With rev-vdW-DF2, we obtain for Rh(111) with adsorbed CH2C(C)O a shortest adsorbate-to-substrate C–Rh bond distance of 1.92 Å, a shortest adsorbate-to-substrate O–Rh bond distance of 2.10 Å, a maximum C-C bond length within the adsorbate of 1.48 Å, a d_C–H of the adsorbed species of 1.09 Å and a d_C–O of the adsorbed species of 1.32 Å.